Simulation summary

Task: estimate the HSE06 result for HfTiNi2Si2 (R3m) (-1% equibiaxial strain in (0001)).
Answer: (0001) out-of-plane strain 0.655 %